{"formula": "AlSi3As4", "sg": "P4332", "xc": "HSE06", "computed band gap [eV]": 1.84}
{"formula": "SrLuMgGa2S6F", "sg": "P312", "xc": "DD-RSH-CAM with spin-orbit coupling", "computed band gap [eV]": 4.37}
{"formula": "Ca6Sc2O9", "sg": "P-31m", "xc": "HSE06", "computed band gap [eV]": 5.38}
{"formula": "CaBaH4", "sg": "No. 11", "xc": "DD-RSH-CAM with spin-orbit coupling", "computed band gap [eV]": 4.00}
{"formula": "ZnO", "sg": "No. 59", "measured": "ZnO (P63mc): band gap = 3.2 eV (bulk)", "xc": "r2SCAN", "computed band gap [eV]": 1.37}
{"formula": "Zr2N2Po", "sg": "No. 62", "xc": "HSE06", "computed band gap [eV]": 1.14}
{"formula": "In2Hf2C", "sg": "No. 166", "xc": "r2SCAN", "computed band gap [eV]": 0.00}
{"formula": "alpha-HfNBr", "xc": "HSE06", "computed band gap [eV]": 3.23}
{"formula": "Cd7Hg7GdLiTe8Se8", "sg": "No. 6", "xc": "HSE06", "computed band gap [eV]": 0.94}
{"formula": "ScGeTe3", "sg": "No. 11", "xc": "HSE06", "computed band gap [eV]": 0.00}
{"formula": "TiCu2SrS4", "sg": "No. 152", "xc": "HSE06", "computed band gap [eV]": 2.27}
{"formula": "Tl2Si4O9", "sg": "No. 176", "xc": "DD-r2SCANH with spin-orbit coupling", "computed band gap [eV]": 5.41}
{"formula": "NbO5As", "sg": "No. 19", "xc": "G0W0 with spin-orbit coupling", "computed band gap [eV]": 4.81}
{"formula": "InLi5O4", "sg": "No. 59", "xc": "HSE06", "computed band gap [eV]": 4.35}
{"formula": "TiAlLaCaO6", "sg": "No. 7", "xc": "HSE06", "computed band gap [eV]": 4.79}
{"formula": "SnMgLi2Se4", "sg": "No. 4", "measured": "SnMgLi2Se4 (orthorhombic): band gap = 2.62 eV", "xc": "HSE06", "computed band gap [eV]": 2.74}